Formula	Space group	System	Method	Remark	Result	expt.
Ga2AlBP4	Pm, No. 6	-	GGA-PBE	-	energy of mixing from GaBP2 and GaAlP2 in the Pmc21 structure 64.18 meV/atom	-
In4P2NSb	Pmm2, No. 25	Sn at the In position (next to 2 N), 25% Sn doping	r²SCAN	-	density of states within about 0.4 eV of the Fermi level 0.104 states/eV per atom	-
Janus SnSSe	P3m1	sheet, 2 layers	PBE+D3	-	electron effective mass 0.35 electron masses	-
rock salt ZrC	-	P at the C position, 1-in-16 replacement	GGA-PBEsol	-	density of states within about 0.4 eV of the Fermi level 0.176 states/eV per atom	-
In2PN	P-4m2, No. 115	neutral missing In atom, 32-atom cell, μi = μi(pure element)	GGA-PBE	-	formation energy 3.20 eV	-
2H-CuInO2	P63/mmc	(11-20) surface, 6.6 Å film	GGA-PBEsol	-	ionization energy 4.77 eV	-
W2MoSi6	Fmmm, No. 69	-	PET-MAD-S 1.6 (machine-learned potential)	without LO-TO splitting	highest zone-center phonon 442 cm⁻¹	-
WMo3S6Se2	Cm, No. 8	neutral missing S atom (site 3 of 6), 24-atom cell, μi = μi(pure element)	PBE+D3(BJ)	-	formation energy 3.36 eV	-
TaNbP2	Cm	-	PET-OMAD-S+D3(BJ) (machine-learned potential)	-	shear modulus (Hill average) 109.5 GPa; Young's modulus (Hill average) 278.8 GPa; Poisson's ratio (Hill average) 0.273	-
rock salt CdO	-	(001) facet, 7.1 Å slab	GGA-PBEsol	-	density of states within about 0.2 eV of the Fermi level 0.071 states/eV per atom	-
stishovite (SiO2)	P42/mnm, No. 136	(001) facet, 8.1 Å slab	r²SCAN+D4	doubtful: it includes the strain energy of another functional's geometry	surface energy 3.13 J/m²	SiO2 (amorphous): mean surface energy 0.259 J/m² (296 K, surface enthalpy, dried precipitated silica gel, heat of solution calorimetry)
ordered Sn0.2Ge0.1Si0.7	Cm, No. 8	neutral missing Si atom (site 1 of 7), 30 atoms/cell	AM05	doubtful: a label or description may not fit the structure that was computed	density of states within about 0.4 eV of the Fermi level 0.199 states/eV per atom	-
KAuS	Cmcm	Bi substituting for S, 1 in 8	GGA-PBEsol	-	theoretical widest gap near the Fermi level 1.087 eV; theoretical gap between filled and empty levels 0.029 eV	-
AuCu2Al	Pmmm	(110) surface, 8.8 Å film	GGA-PBEsol	-	mean distance to the nearest neighbour 2.581 Å; distance between the film's outermost nuclei 6.915 Å; shortest distance between two atoms 2.524 Å	-
Pt3Au2Cu	C2/m	-	EAM (force field)	-	lowest optical phonon at the zone centre (negative if imaginary) 64.18 cm⁻¹	-
Hf3S5Te	-	neutral missing S atom (site 4 of 5) in a sheet, 27-atom cell, μi = μi(pure element)	r²SCAN+rVV10	doubtful: it includes the strain energy of another functional's geometry	formation energy 4.64 eV	-